DFT results

At the r2SCAN + spin-orbit coupling level, C10H8BrNO3 (space group No. 4) shows a spin-splitting energy ΔE (VB) of 0.00 meV and a spin-orbit-induced spin splitting in the conduction band of 0.00 meV.
At the r2SCAN+rVV10 shifted to the HSE06 gap level, CsScUSe5 (space group Cmcm) shows an index of refraction for a-polarized light (589 nm) of 2.76, an index of refraction for b-polarized light (589 nm) of 2.56 and a nc(589 nm) of 2.81.
According to r²SCAN, RuRbCsO4 (space group No. 11) has an average QTAIM charge of Cs of 0.90 e, an average QTAIM charge of Rb of 0.87 e, an average QTAIM charge of Ru of 2.04 e and an average QTAIM charge of O of -0.95 e.
At the r²SCAN level, VSc3Mg2S8 (space group No. 166) shows a me* in the ab plane of 2.7 m_e and an electron effective mass me* along the c direction of 1.5 m_e.
According to r²SCAN, MgZnMo2N4 (space group P-3m1) has a band gap pressure coefficient of 10.1 meV/GPa, a theoretical band gap volume deformation potential of -2.67 eV, a theoretical dE_g^dir/d ln V of -2.96 eV and a bulk modulus under hydrostatic loading of 264 GPa.
According to r²SCAN, Ga8Ir3Tb3 (space group No. 71) has an elastic modulus c11 of 202 GPa, an elastic modulus c12 of 70.9 GPa, an elastic modulus c13 of 72.6 GPa, an elastic modulus c22 of 165 GPa, an elastic modulus c23 of 76.9 GPa and an elastic modulus c33 of 193 GPa.
According to r²SCAN, GaRuMg (space group No. 38) has an average QTAIM charge of Mg of 1.57 e, an average QTAIM charge of Ru of -1.33 e and an average QTAIM charge of Ga of -0.24 e.
According to HSE, C6H12N4OS (space group No. 2) has a theoretical direct gap Eg^dir of 3.72 eV and a theoretical band gap including spin-orbit coupling of 3.64 eV.